r²SCAN+U gives Ba2MnF6 [I4/mmm] a mean atomic volume of 15.8 Å³/atom. r²SCAN+U predicts that alpha-CrF₄ [P4₂/mnm] has a maximum atomic magnetic moment μ_max of 1.55 μB, a μ0M of 0.00 T and a min(E_non-FM) − EFM of -13 meV per magnetic atom. r²SCAN gives MnOs₃ [P6̄m2] a formation enthalpy of -0.01 eV per atom. GGA-PBE gives NaMnO4 [P3121] a shear modulus of elasticity of 1.1 GPa and a modulus of elasticity of 2 GPa. r²SCAN predicts that Ca4Cu3Zn2P5 [P63/mmc] has a total magnetic moment per atom of 0.00 Bohr magnetons per atom. GGA-PBE gives Li3TaS4 [Pmn21] a mean atomic volume of 22.2 Å³/atom. r²SCAN+rVV10 gives CsFeZnP₂ [P2₁/c] a D_calc of 4.61 g/cm3, an E_hull (compound itself excluded from the hull) of 28 meV atom⁻¹ and a cohesive energy of 3.39 eV per atom. r²SCAN+rVV10 gives TlTeBrF₆ [R3m] a formation enthalpy of -1.85 eV per atom. GGA-PBE predicts that TiSi₂C₃ [R3m] has a D_calc of 3.41 g/cm3, an E_hull (compound itself excluded from the hull) of 321 meV atom⁻¹ and a cohesive energy of 6.42 eV per atom. GGA-PBE gives DyRu2B2 [Fddd] a formation enthalpy of -0.54 eV per atom. HSE gives Cs2VSb2 [Ibam] a calculated smallest direct gap of 1.10 eV. r²SCAN predicts that Sc₃Ni₃GaSi₂ [P6̄2m] has a total magnetic moment per atom of 0.00 Bohr magnetons per atom. r²SCAN+rVV10 predicts that KTl₂GaF₆ [C2/m] has a total magnetic moment per atom of 0.00 Bohr magnetons per atom. HSE predicts that PbTh₂O₄F₂ [P3̄m1] has a calculated VBM–CBM gap of 5.42 eV. r²SCAN gives cubic K₂MnF₆ a total magnetic moment per atom of 0.00 Bohr magnetons per atom. r²SCAN predicts that WOs₂Rh₂ [P6₃/mmc] has a formation enthalpy of -0.02 eV per atom. r²SCAN+rVV10 predicts that cubic NO₂ [Im3̄] has a calculated VBM–CBM gap of 3.13 eV. r²SCANh predicts that fergusonite LuNbO₄ [C2/c] has a mean atomic volume of 11.8 Å³/atom. r²SCAN+rVV10 gives CsNdZnTe₃ [Cmcm] (remark: 4f levels left out) a calculated VBM–CBM gap of 1.64 eV. r²SCAN gives Rb3Ba2BiI4 [R-3m] a mean atomic volume of 49.2 Å³/atom. the Bethe-Salpeter equation (on r²SCAN's bands) predicts that Lu2Hf2O7 [P1] has a BSE binding energy of the lowest singlet exciton of 0.806 eV, a splitting between the lowest singlet and the lowest bright exciton of 256 meV, an energy of the first non-dark singlet exciton relative to the lowest singlet of 182 meV and a singlet–triplet energy gap ΔEST of 47.9 meV. r²SCAN gives Th₂ReOs₃ [P6₃/mmc] a B0 of 213 GPa. r²SCAN gives GdMgGa [P6̄2m] a mean atomic volume of 23.0 Å³/atom. r²SCAN predicts that Li₂MnOSe [I4/mmm] has a calculated smallest direct gap of 1.62 eV.